crystal, symmetry, case, functional, remark, result
the gas-phase ligand exchange MoOCl4 + Ga(CH3)3 → MoO(CH3)Cl3 + Ga(CH3)2Cl, -, -, r2SCAN-D4//ωB97X-D3(BJ), not checked against measurements, "ΔH‡ (298 K, singlet path, vs. separated reactants) -4.5 kJ/mol"
"neutral 180° wall between polar domains in SnS-structured monolayer PbGeTe₂ (top Ge–Te, bottom Pb–Te)", -, "started on a row with a lower metal, two walls per 6 cells", LDA, "not checked against measurements; the wall may be at a saddle, and functionals differ widely", DW energy E_DW (negative if the striped state is preferred) 24.71 meV/Å; polar displacement ratio u_max/u_0 (peak between walls over uniform layer) 0.95
a shorted capacitor of polar (Pca21) ZrO2 (001) between Ti-ended TiN(111) electrodes, -, "8 cation planes thick, rock-salt TiN strained to fit the film, abrupt single-domain model, polarization counted from cubic fluorite, with 1/2 O added and 1/2 H added for each outermost cation at its top interface", r2SCAN+rVV10, "not checked against measurements; a band edge is near the Fermi level in r2SCAN+rVV10, so carriers may spill into the film; electrons in the film probably pin an interface's barrier", "polarisation-induced change in mean electron barrier Δφ_n (both interfaces, up state minus down state) 0.26 eV"
"MoCl₅ on aminated monoclinic-phase HfO₂(001), 3.8 μ₂-NH₂ and 3.8 μ₂-OH per nm²", -, "coverage 0.95 per nm², intact", ωB97M-V//r2SCAN+rVV10, "not checked against measurements; partly dissociated, with a bond stretched by over 18%; the surface is metastable, as it has a lower form", "E_slab+ads − E_slab − E_ads,free -2.19 eV"
amorphous In-Ga-Zn oxide (In:Ga:Zn = 2:1:3), -, "O atom (bonded to 1 In, 1 Ga and 2 Zn; 3.87 Å from the defect) at interstitial H (charge -1; as a hydroxyl; nearest metals Zn at 2.4 Å, Ga at 2.4 Å, In at 2.6 Å, In at 2.8 Å and Zn at 3.0 Å)", HSE06 on r2SCAN geometries, "such values missed their lab check; a learned potential made the glass; metals trap two of the electrons, and in HSE06 such forms are almost never as stable as charge +1", nuclear quadrupole coupling constant C_Q of ¹⁷O -2.18 MHz
bare Cu(110) slab, -, "one impact of a neutral 25 eV Ar atom, incident along the normal, on a line that passes 1.25 Å from Cu at the top and 1.01 Å from Cu 1.1 Å below the top, slab at 0 K, at the moment of the greatest force on the projectile", r2SCAN+rVV10 on r2SCAN geometries, "not checked against measurements; one trajectory, not a mean", potential energy referenced to the undisturbed surface and a distant projectile 12.45 eV
a-In–Ga–Zn–O with cation ratio In:Ga:Zn = 3:1:1, -, "O atom (bonded to 1 In, 1 Ga and 2 Zn; 3.80 Å from the defect) at interstitial H (charge -1; as a hydroxyl; nearest metals Zn at 2.3 Å, In at 2.4 Å, In at 2.5 Å, In at 3.0 Å and In at 3.2 Å)", r2SCAN, "such values missed their lab check; a learned potential made the glass; it may ionize in a larger cell; metals trap two of the electrons, and in HSE06 such forms are almost never as stable as charge +1", nuclear quadrupole coupling constant C_Q of ¹⁷O -2.42 MHz; asymmetry η_Q of the quadrupole coupling tensor 0.86
reaction Ti(N(CH3)2)3(Cp)* → Ti(CH3NCH2)(N(CH3)2)2(Cp)* + H* on Si-terminated C49-TiSi2(021) (axes a < c < b), -, -, optB88-vdW//rev-vdW-DF2, the same calculation in rev-vdW-DF2 missed its lab check, activation energy from the adsorbed reactant 0.89 eV; transition-state energy referenced to the vapor-phase reactant -0.45 eV
hydroxylated α-quartz SiO₂(0001) (9.7 geminal silanols/nm²), -, "etch step (*O)SiF3 + CH3F(g) → *OCH3 + SiF4(g) (CH3F breaking the last Si-O back bond; once the site has reacted with 1 HF), 1.44 nm² cell", r2SCAN+rVV10, other bonds change too, "highest occupied energy level of the slab relative to vacuum after the reaction step and removal of any gaseous product -7.72 eV; position of the slab's lowest empty electronic level after the step and loss of any gaseous product (vacuum level set to zero) -1.64 eV; outward surface dipole change per cell from before to after the step, with any gas-phase product removed 0.23 e Å"
cubic yttria, #206, "defect pair of a Zr-on-Y substitution and an interstitial H atom (Zr(Y)–Hᵢ), charge -1, C1 symmetry, local vibrational mode: the highest of 3", r2SCAN, -, KE(defect H)/KE(mode) 0.98; angle of the mode eigenvector to a ⟨110⟩ axis at the defect's hydrogen atom 6 degrees
individual Cl atom on the (111) surface of Rh, -, -, r2SCAN+rVV10, not checked against measurements; the slab's magnetism may be an artefact, energy change on adsorbing an isolated atom on the surface (negative if bound) -3.766 eV
free-standing rock-salt (Fm-3m) GaN(100) slab with 8 cation layers, -, "2×2 cell, with 2 H2O taken up on each face per 36 Å² cell", one-shot HSE06 on r2SCAN+rVV10 orbitals and geometries, not checked against measurements; it may have no barrier to the lower form; only metastable, "total energy minus the energies of bulk wurtzite (B4, P63mc) and isolated H₂O at 0 K 784.7 meV per cation"
Ruddlesden-Popper phase Sr₄Ti₃O₁₀ with 1 La-for-Sr and 1 Sc-for-Ti substitutions per 2 formula units, -, "lowest arrangement found, stress-free, space group P1, the ideal Ruddlesden-Popper cell's axes a ≤ b, single domain at 0 K and fixed strain", LDA, "the same calculation in r2SCAN+rVV10 missed its lab check; the Ruddlesden-Popper cell can't hold tilts that may lower it; the cell is polar, so this may be a frozen ferroelectric's response", effective dielectric constant along the a axis over a ±1 MV/cm field range 93.1; field-induced polarization along a at 1 MV/cm (stiffer sense) 7.86 μC cm⁻²; dielectric energy density under 1 MV/cm applied in the less polarizable sense along a 3.73 J/cm³; field-induced polarization along a at 1 MV/cm (softer sense) 8.46 μC cm⁻²; ESD at 1 MV/cm along a (softer bias polarity) 4.15 J/cm³
cubic BAs, F-43m, "Ni on B's site, charge +1, no free-carrier scattering", r2SCAN + T-matrix and Boltzmann transport, "this method missed its lab check on dopants that give free carriers; rough, as it's largely extrapolated to long waves; rough, as its electronic state depends on the k-points", lattice thermal conductivity at 300 K for a defect concentration of 1 × 10²¹ cm⁻³ 24.0 W/(m·K)
a-In–Ga–Zn–O with cation ratio In:Ga:Zn = 1:1:2, -, "O atom (bonded to 1 Ga and 3 Zn; 2.88 Å from the defect) at an O vacancy with one H 2.2 Å away (charge -1; as H on metal; the missing O was bonded to 2 Ga and 1 Zn; the metals nearest to the vacant site are Ga at 1.6 Å, Zn at 1.7 Å, Ga at 2.7 Å, Zn at 3.1 Å and Zn at 3.2 Å)", r2SCAN, "not checked against measurements; a learned potential made the glass; metals trap two of the electrons, and in HSE06 such forms are almost never as stable as charge +1; includes a lasting rearrangement of the glass; without the cell's charged background, about 0.2 eV higher per unit of positive charge; with the core hole its sign may differ", "initial-state O 1s core-level binding energy shift relative to the O average in the defect-free film -0.03 eV; O 1s BE shift (initial state only, same atom, defective minus pristine) -0.17 eV"
P replacing Sc at the coincidence interface between Al₃Sc(111) and Ti(0001), -, "one solute atom per 0.87 nm², matched at 1:4 surface cells, rotated by 0°, Ti strained by -1.6% and -1.6%", r2SCAN, "this method missed its lab check; an idealized interface, with no sites tried inside the Ti; the conductor would break within itself first", "Rice-Wang strengthening energy per solute atom (positive = strengthening, negative = embrittling), solute remaining on the Ti surface -0.34 eV; W_sep(segregated) − W_sep(clean), solute on the Ti free surface -0.06 J m⁻²"
beta-gallium(III) oxide, -, "Li-on-Ga substitution (LiGa), charge -1, spin 1/2, on the Ga site with 4 O at a mean 1.84 Å, about Cs symmetry, nucleus: Ga with 6 O at 1.84 to 2.13 Å, 4.3 Å from the atom with the most spin, mean of 2 alike", r2SCAN on HSE06 geometries, the isotropic part lacks core polarization; in a test radical the isotropic part was over 25% off the all-electron value, A_iso(⁶⁹Ga) -8.48 MHz; Ga-69 dipolar hyperfine constant A_dip (A∥ = A_iso + 2A_dip) 0.25 MHz
In-Ga-O in the amorphous phase (In:Ga at. ratio 3:1), -, "O atom (bonded to 2 In and 1 Ga; to 3 In and 1 Ga without the defect; 3.71 Å from the defect) at an O vacancy with one H 3.2 Å away (charge -1; as H on metal; the missing O was bonded to 4 In; the metals nearest to the vacant site are In at 1.8 Å, In at 1.8 Å, In at 2.4 Å, In at 3.8 Å and In at 3.8 Å)", HSE06 on r2SCAN geometries, "such values missed their lab check; a learned potential made the glass; metals trap two of the electrons, and in HSE06 such forms are almost never as stable as charge +1", nuclear quadrupole coupling constant C_Q of ¹⁷O -4.67 MHz
Be_Ta in a-Ta₅₀N₃₂O₁₈, -, mean over sites, r2SCAN, not checked against measurements; a learned potential made the glass; only 1 site gave a value; sites were chosen for an easy hop of the host's atom, "E_b(solute–V_Ta), neighbouring pair, positive for attraction 0.62 eV; ΔQ relative to Ta self-diffusion (ΔE_m − E_b, vacancy mechanism, E_b > 0 for attraction) -1.80 eV"
Ga-Zn-O in the amorphous phase (Ga:Zn at. ratio 1:2), -, "O atom (bonded to 1 Ga and 3 Zn; 2.90 Å from the defect) at interstitial H (charge -1; as a hydroxyl; nearest metals Zn at 2.4 Å, Zn at 2.4 Å, Ga at 2.5 Å, Zn at 2.9 Å and Zn at 3.1 Å)", LAK on r2SCAN geometries, "such values missed their lab check; a learned potential made the glass; metals trap two of the electrons, and in HSE06 such forms are almost never as stable as charge +1; includes a lasting rearrangement of the glass; the sign means little, as η is near 1", nuclear quadrupole coupling constant C_Q of ¹⁷O -2.95 MHz
hydroxylated α-Al₂O₃(0001) slab bearing 15.3 bridging OH per square nanometer of surface, -, "band of the O-H stretch of hydrogen-bonded OH bonded to two Al (the highest in wavenumber of 4 such; one mode per cell) at the reacting site after the step O-H* + (O)2HfCl2* → (O)3HfCl* + HCl (earlier: HfCl4 binds at O-H and loses Cl as HCl, then the grafted group loses Cl as HCl to another O-H), 1.4 nm² cell", r2SCAN+rVV10, such values missed their lab check in r2SCAN+rVV10; the product may have lower forms; rough for a hydrogen-bonded group, 0→1 transition wavenumber (Morse oscillator estimate) 3639 1/cm
amorphous In-Ga oxide (In:Ga = 1:5), -, "O atom (bonded to 3 Ga at 1.86 to 1.89 Å), defect-free, quenched sample 3", LAK on r2SCAN geometries, such values missed their lab check; a learned potential made the glass, nuclear quadrupole coupling constant C_Q of ¹⁷O 5.11 MHz
3C polytype of SiC (F-43m) in which lead substitutes for 1.56% of the carbon atoms (7.6×10²⁰ dopants per cm³), -, "periodic array of neutral dopants, at the undoped r2SCAN lattice, no spin-orbit coupling", r2SCAN, not checked against measurements, "shift of the lowest split CBM level upon doping -0.226 eV; spectral weight of the lowest level formed by splitting of the conduction band edge E_c 32 %; E(2nd-lowest split CBM level, doped) − E_CBM(undoped) 0.067 eV; unfolding weight of the second CBM sublevel in order of increasing energy 65 %"
regular Ge-Ge bond with added H and F near the interface of GeO2 on Ge(001), -, 1.1 Å into the Ge from interface 1, r2SCAN, one site in one model; this method missed its lab check, "d(Ge-H), q = 0 1.533 Å; harmonic wavenumber of the Ge-H stretching vibration for charge state 0 2108 1/cm; anharmonic Ge-H stretch vibration wavenumber, q = 0 2044 1/cm; harmonic Ge-D bond-stretching wavenumber, charge state q = 0 1501 1/cm; anharmonically corrected Ge-D stretch wavenumber for charge state 0 1469 1/cm"